DFT results

| Formula | Space group | Method | Volume [Å³ per atom] |
|---|---|---|---|
| GeBiSbS$_{4}$ | I-4m2 | LAK | 25.4 |